Compound & Space group & System & Theory & Result & experiment \\
\hline
hexagonal lanthanum oxide & P$\bar{3}$m1 & (0001) biaxial strain, ε$_∥$ = +3%, ε$_⊥$ = 0 & PBE & ε$_s$ 53 & unstrained La2O3 (P-3m1): static permittivity 30 (approximate) \\
η-AuSn$_4$ & Ccce & - & LDA & DOS within ~0.2 eV of E$_F$ 0.454 states/eV per atom & - \\